- MnFeCo2 (Fm-3m), double counting: fixed, kelvin: 600: PBEsol+DMFT at 600 K with a fixed double counting, paramagnetic calculated paramagnetic-phase band gap from dynamical mean-field theory 0.0 eV, largest long-lived local moment of the paramagnet along a single axis from dynamical mean-field theory 3.3 μ_B, max. local √⟨m_z²⟩ (DMFT) 3.50 μ_B